DFT results

crystal  system  functional  remark  average net atomic charge (Bader) per Si atom bonded to it before the recoil is applied [e]
H/Si(111) (initially one H atop each surface Si) with 5.2 × 10¹⁴ cm⁻² of the H replaced by F  recoil ejection of F from the surface, outermost F atom with 1 F-Si bond to the surface, recoil along the outward surface normal, 1.15 nm² cell, 0 K  r2SCAN  Bader's method divides the host's own bonds unreliably  0.71